DFT results

With r2SCAN+rVV10, we obtain for one NO molecule in bond-switching model of amorphous SiO₂ at normal density (at one cell's bottleneck, in a ring of 7 Si and 7 O atoms, centred 2.33 Å from the nearest atom of the undisturbed glass, closest contact N to O 2.56 Å, at the transition state) (remark: the glass is a bond-switching model; the search can miss sites where the gas takes an electron or reacts) a total Bader charge of the molecule of -0.04 e, a proportion of the isolated molecule's spin that remains localised on it of 0.97, a bond distance within the molecule of 1.166 Å, a maximum displacement d_max of any glass atom of 0.20 Å and a deformation energy of the glass of 0.16 eV. With r2SCAN+rVV10, we obtain for one NH3 molecule in a-Si₄O₅N₂ (at one cell's bottleneck, in a ring of 8 Si, 3 N and 5 O atoms, centred 2.03 Å from the nearest atom of the undisturbed glass, closest contact H to O 1.94 Å, at the transition state) (remark: a learned potential made the glass; a lower path may be missing) a total Bader charge of the molecule of 0.05 e, a bond length (maximum over the molecule's bonds) of 1.008 Å, a maximum displacement d_max of any glass atom of 0.44 Å and a deformation energy of the glass of 0.98 eV.